Within r2SCAN+rVV10, amorphous Ti61Ta33Nb6 oxide (remark: a learned potential made the glass) is found to have a mean Born charge (Nb) of 6.30 e, a mean Born charge (O) of -2.61 e, a mean Born charge (Ta) of 6.48 e and a mean Born charge (Ti) of 5.28 e.